Calculated properties

formula  space group  theory  remark  highest zone-center phonon [cm⁻¹]
La2Pd2GeAs  P-6m2  PET-OMAD-S (machine-learned potential)  without LO-TO splitting  203